DFT (PBEsol) gives a (001)-oriented surface of Ba2P [Fd-3m] (t_film = 16.4 Å) an E_surf of 0.32 J/m². SevenNet-0 (machine-learned potential) predicts that a (100)-oriented surface of Nb2Si2W [P4/mbm] (t_film = 9.8 Å) has an E_surf of 2.42 J/m². hybrid DFT (HSE06) predicts that a (11-20)-oriented surface of H2HfTe [R3m] (t_film = 5.3 Å) has an E_surf of 0.62 J/m². PET-OMat-S (machine-learned potential) gives a (11-20)-oriented surface of As3B5PSb [R3m] (t_film = 6.8 Å) an E_surf of 1.28 J/m². MACE-MPA-0 (machine-learned potential) predicts that a (110)-oriented surface of NiTi2 [I4/mmm] (t_film = 12.6 Å) has an E_surf of 1.84 J/m². DFT (r2SCAN) gives a (11-20)-oriented surface of BiCsSn [P63mc] (t_film = 9.2 Å) an E_surf of 0.32 J/m². PET-MAD-S 1.6 (machine-learned potential) gives a (010)-oriented surface of Au6ScZr2 [C2/m] (t_film = 15.3 Å) an E_surf of 1.15 J/m². optPBE-vdW gives a (110)-oriented surface of AgBaSbSe3 [P21/m] (t_film = 11.3 Å) (remark: doubtful: it includes the strain energy of another functional's geometry) an E_surf of 0.49 J/m². DFT (r2SCAN) gives a (11-20)-oriented surface of NiSi2Sr [R3m] (t_film = 9.7 Å) an E_surf of 0.91 J/m². DFT (r2SCAN) gives a (11-20)-oriented surface of Ga2In2PSb3 [P3m1] (t_film = 10.8 Å) an E_surf of 0.42 J/m². r2SCAN+D3(BJ) predicts that the (110) surface of Ru2RhAl3 [P4/mmm] (6.3 Å film) has an E_surf of 2.78 J/m². DFT (r2SCAN) predicts that the (100) surface of ZrPd2Au [I4/mmm] (4.0 Å film) has an E_surf of 1.91 J/m². DFT (PBEsol) predicts that the (110) surface of Sc5Pd4Al [P4/mmm] (9.3 Å film) has an E_surf of 1.35 J/m². DFT (LDA) gives a (110)-oriented surface of InSbSn2 [I-42d] (t_film = 4.6 Å) (remark: doubtful: it includes the strain energy of another functional's geometry) an E_surf of 0.56 J/m². DFT (r2SCAN) gives a (110)-oriented surface of As2Ga3P [C2221] (t_film = 10.6 Å) an E_surf of 1.17 J/m². PET-OMat-S (machine-learned potential) predicts that a (010)-oriented surface of SSe2Zn3 [Cc] (t_film = 17.6 Å) has an E_surf of 0.35 J/m². hybrid DFT (HSE06) gives a (11-20)-oriented surface of CoCuIn3 [P3m1] (t_film = 8.8 Å) (remark: doubtful: it includes the strain energy of another functional's geometry) an E_surf of 0.99 J/m². DFT (r2SCAN) gives a (10-10)-oriented surface of ScZn2 [P63/mmc] (t_film = 9.0 Å) an E_surf of 1.36 J/m². r2SCAN+rVV10 predicts that the (100) surface of Si7C [I-42m] (5.2 Å film) has an E_surf of 1.81 J/m². DFT (r2SCAN) gives the (11-20) surface of MgCd3STe3 [R3m] (4.5 Å film) an E_surf of 0.25 J/m². r2SCAN+SOC gives a (110)-oriented surface of Ca3LaMg4 [P4/mmm] (t_film = 5.5 Å) (remark: doubtful: it includes the strain energy of another functional's geometry) an E_surf of 0.65 J/m². DFT (PBEsol) predicts that the (010) surface of Ta2MoN3 [Pmc21] (8.9 Å film) has an E_surf of 3.15 J/m². r2SCAN+SOC predicts that a (100)-oriented surface of LaNRu2Si2 [I4/mmm] (t_film = 10.2 Å) has an E_surf of 2.06 J/m². DFT (PBEsol) gives a (001)-oriented surface of AuBiTe [P213] (t_film = 6.9 Å) an E_surf of 0.32 J/m².